DFT results

| formula | symmetry | method | formation energy from the elements [eV atom⁻¹] |
|---|---|---|---|
| tetragonal Cd1 Sc1 Se2 | P4/mmm, tetragonal | PBEsol | -1.0 |
| Ti2Ru3IrAl2 | I-4m2 | r²SCAN | -1.0 |